First-principles data

PBEsol on HSE06 geometries predicts that an O vacancy with added N (charge -1; 1.8 Å into the amorphous Al2O3 from the interface; nearest its centre are N at 0.0 Å, Al at 1.8 Å and Al at 1.8 Å) in a stack of a-Al2O3 on a-InGaZnO4 (remark: atoms' shifts narrowly missed their lab check; one small model of the interface) has a defect-induced initial-state Al 2p binding-energy shift averaged over 2 atoms 1.8 Å from the defect center (lower-valued of 2 site types at that distance) of -0.98 eV, a defect-induced chemical shift of the aluminum 2p binding energy (initial state, one atom, higher-valued of 2 environments at 1.8 Å from the defect centre) of -0.85 eV, a defect-induced initial-state Al 2p core-level shift for one atom 2.4 Å from the defect center of -0.28 eV, a defect-induced initial-state O 1s core-level shift for one atom 2.5 Å from the defect center of -1.05 eV, a defect-induced initial-state O 1s core-level shift for one atom 2.8 Å from the defect center of -0.49 eV and an initial-state O 1s core-electron binding energy shift (ΔCEBE) induced by the defect on one atom lying 2.9 Å from its centre, the lower in value of 2 classes at that radius of -0.60 eV.
PBEsol on HSE06 geometries predicts that an O vacancy with added 2 H (charge 0; 1.3 Å into the amorphous Al2O3 from the interface; nearest its centre are H at 0.8 Å, H at 1.2 Å and Al at 1.5 Å) in a stack of a-Al2O3 on a-SiO2 (remark: atoms' shifts narrowly missed their lab check; one small model of the interface) has a defect-induced initial-state Al 2p core-level shift for one atom 1.5 Å from the defect center of 0.22 eV, a defect-induced initial-state Al 2p core-level shift for one atom 1.6 Å from the defect center of 0.13 eV, a defect-induced initial-state O 1s core-level shift for one atom 2.0 Å from the defect center of 1.23 eV, a defect-induced initial-state O 1s core-level shift for one atom 2.4 Å from the defect center of -0.06 eV, an initial-state Al 2p core-electron binding energy shift (ΔCEBE) induced by the defect on one atom lying 2.5 Å from its centre, the lower in value of 2 classes at that radius of -0.18 eV and a defect-induced chemical shift of the aluminum 2p binding energy (initial state, one atom, higher-valued of 2 environments at 2.5 Å from the defect centre) of -0.02 eV.